Simulation summary

ullmannite-type IrSbSe [P2₁3] / LDA / median of the optical transition energies 3.281 eV
MoSiGe [P3₂12] / HSE06 / median of the optical transition energies 3.309 eV
ZnTe [C222] / PBEsol / median of the optical transition energies 3.378 eV
Al₂SeSTe [Cc] / mBJ / median of the optical transition energies 6.286 eV
SrCa₃Zr₄O₁₂ [Pm] / MS0 / median of the optical transition energies 8.843 eV
SnGeSe₂Te₂ [P1] / optB86b-vdW / median of the optical transition energies 3.014 eV
KTl₂AgH₄ [Imm2] / HSE06+BSE / median of the optical transition energies 3.300 eV
BaYAgTe₃ [Cmcm] / HSE06 / median of the optical transition energies 4.743 eV
MgAlGaGeN₄ [Ima2] / HSE06 / median of the optical transition energies 9.181 eV
Sb₄SiS₈ [F4̄3m] / HSE06 / median of the optical transition energies 4.718 eV
Si₂As₂O [Cmc2₁] / HSE06 / median of the optical transition energies 5.482 eV
Si₄AsN₃O₂ [P1] / PBEsol / median of the optical transition energies 7.308 eV
Cd₂Ge₂As₃P [C2] / HSE06 / median of the optical transition energies 3.912 eV
MgTe [Fm-3m] / r2SCAN / median of the optical transition energies 4.891 eV
chalcopyrite CdGeAs2 [I-42d] / HSE06 / median of the optical transition energies 3.668 eV
Ag₃AsS₄ [Pmn2₁] / PBEsol / median of the optical transition energies 3.553 eV
BaSrCuSb [F4̄3m] / r2SCAN / median of the optical transition energies 1.028 eV
InGaS₃ [Cmc2₁] / BEEF-vdW / median of the optical transition energies 5.378 eV
Cu₂ZnGa₂S₅ [Cm] / rSCAN / median of the optical transition energies 5.894 eV
Pb₈Se₃TeS₄ [Pm] / PBEsol / median of the optical transition energies 2.413 eV / mixing energy relative to Pb₈Se₃Te₅ and Pb₈Se₃S₅ in the P2/m structure 14.09 meV per atom
ST12 Si / BEEF-vdW / median of the optical transition energies 3.014 eV
Zr2TiPtS8 [P2/m] / MS-PBEl / median of the optical transition energies 3.301 eV
Zn₂SiO₄ [I4̄2d] / HSE06 / median of the optical transition energies 13.35 eV
Zn₄STe₃ [Cm] / PBEsol / median of the optical transition energies 4.567 eV
La3AuO6 [P2/m] / r2SCAN / median of the optical transition energies 7.811 eV
CsRb2Au3SbAs [Cm] / r2SCAN / median of the optical transition energies 3.435 eV
Li₄CaBi₂ [C2/m] / DD-RSH-CAM / median of the optical transition energies 3.365 eV
Fe₂Si₃Ge₅As₃P₅ [P1] / HSE06 / median of the optical transition energies 4.494 eV
β-cristobalite SiO₂ [I4̄2d] / r2SCAN / median of the optical transition energies 14.28 eV
ScInCrWO₈ [P3m1] / HSE06 / median of the optical transition energies 7.718 eV
Zn₄As₅P₃ [P1] / evGW0@r2SCAN / median of the optical transition energies 5.194 eV
YOBr [P4/nmm] / r2SCAN / median of the optical transition energies 8.848 eV